{"compound": "Y₂AsN", "space_group": "P4/mmm", "method": "LDA (VWN)", "remark": "doubtful: it includes the strain energy of another functional's geometry", "YN–YAs mixing energy (Fm3̄m endmembers as reference) [meV/atom]": 468.1}